DFT results

Compound; Space group; System; Functional; Remark; Result
Al2O3 film on the As-terminated In0.5Ga0.5As(001) substrate; -; "Al atom (bonded to 2 O at 1.70 to 1.85 Å and 2 As at 2.43 to 2.52 Å; 2.1 Å from the defect's centre; 0.9 Å into the amorphous Al2O3 from the interface) at an O vacancy (charge 0; 1.0 Å into the amorphous Al2O3 from the interface) in a stack"; PBEsol ΔSCF on HSE06 geometries; "atoms' shifts narrowly missed their lab check; one small model of the interface; the alloy is an ordered stand-in; includes a wider rearrangement of the stack; the frozen core made Al's shifts 12% off in test molecules"; "core-level shift (CLS) of Al 2p from its mean binding energy inside the pristine (defect-free) amorphous Al2O3 -1.53 eV; initial-state contribution to the Al 2p core-level shift relative to the mean line position inside defect-free amorphous Al2O3 -0.49 eV; final-state contribution to the Al 2p core-level shift relative to the mean line inside defect-free amorphous Al2O3 -1.04 eV"
h-BN; P63/mmc; Al on B's site next to Be on B's site, at the measured lattice, charge -1, atom: Al with 4 N at 1.75 to 2.01 Å, part of the defect; r²SCAN ΔSCF; such values missed their lab check, which had only other elements; "Al 2p binding energy minus that of aluminum substituting for boron in charge state 0 -0.66 eV; Al 2p initial-state CLS vs. Al_B (q = 0) -0.62 eV; final-state contribution to the Al 2p core-level shift relative to Al on the B site in charge state 0 -0.04 eV"
Al2O3 on Al0.25Ga0.75N(0001); -; "Al atom (bonded to 3 N at 1.90 to 1.99 Å and 1 Ga at 2.72 Å; 1.8 Å from the defect's centre; 3.7 Å into the Al0.25Ga0.75N from the interface at the Ga face (0001) of Al0.25Ga0.75N) at an N vacancy (charge -1; 4.0 Å into the Al0.25Ga0.75N from the interface at the Ga face (0001) of Al0.25Ga0.75N) in a stack"; HSE06 ΔSCF; "atoms' shifts narrowly missed their lab check; one small model of the interface; the glass has partly ordered; the frozen core made Al's shifts 12% off in test molecules"; Al 2p core-level shift relative to the mean binding energy inside defect-free Al0.25Ga0.75N -0.49 eV
a-ZrO2/a-Al2O3 stack; -; "Al atom (bonded to 4 O at 1.72 to 2.08 Å; 1.8 Å from the defect's centre; 1.6 Å into the amorphous Al2O3 from the interface) at an O vacancy (charge 0; 2.0 Å into the amorphous Al2O3 from the interface) in a stack"; r²SCAN ΔSCF on HSE06 geometries; "atoms' shifts narrowly missed their lab check; one small model of the interface; the frozen core made Al's shifts 12% off in test molecules"; change in the same atom's Al 2p binding energy on introducing the defect -0.78 eV
aluminum nitride; -; C–Ge complex (C_{N}–Ge_{Al}), charge -2, atom: Al with 3 N at 1.91 to 1.92 Å and 1 C at 1.92 Å, 1.9 Å from the defect; PBEsol ΔSCF on r²SCAN geometries; such values missed their lab check, which had only other elements; Al 2p core-level binding energy shift from the defect-free crystal -1.34 eV
aluminum arsenide; -; Sc-for-Al substitution, charge 0, atom: Al with 4 As at 2.45 to 2.46 Å, 4.1 Å from the defect; r²SCAN ΔSCF; "such values missed their lab check, which had only other elements; one k-point can split like atoms by about 0.3 eV"; "Al 2p core-level binding energy shift from the defect-free crystal 0.01 eV; initial-state contribution to the Al 2p core-level shift relative to the perfect crystal 0.02 eV; core-hole screening component of the aluminum 2p XPS chemical shift vs. the defect-free crystal -0.01 eV"
sapphire (aluminum oxide); -; Ge–Hf complex (Ge_{Al}–Hf_{Al}), charge -2, atom: Al with 3 O at 1.79 Å, 2.5 Å from the defect; PBEsol ΔSCF on r²SCAN geometries; "such values missed their lab check, which had only other elements; less sure, as charge may have moved towards the hole"; Al 2p core-level binding energy shift from the defect-free crystal -1.28 eV
hafnium orthosilicate; I4_1/amd; Al–vacancy complex (Al_{Si}–Va_{O}), charge +1, atom: Al with 4 O at 1.71 to 1.99 Å, part of the defect; HSE06 ΔSCF on r²SCAN geometries; such values missed their lab check, which had only other elements; Al 2p binding energy minus that of aluminum substituting for silicon in charge state -1 1.48 eV
a-Al2O3/a-InGaZnO4 stack; -; "Al atom (bonded to 4 O at 1.75 to 1.82 Å; 1.3 Å from the defect's centre; 0.1 Å into the amorphous InGaZnO4 from the interface) at an O vacancy with added 2 Cl (charge 0; 0.9 Å into the amorphous InGaZnO4 from the interface) in a stack"; HSE06 ΔSCF; "atoms' shifts narrowly missed their lab check; one small model of the interface; includes a wider rearrangement of the stack; the frozen core made Al's shifts 12% off in test molecules; the band offset between the layers probably has the wrong sign"; core-level shift (CLS) of Al 2p from its mean binding energy inside the pristine (defect-free) amorphous Al2O3 -0.08 eV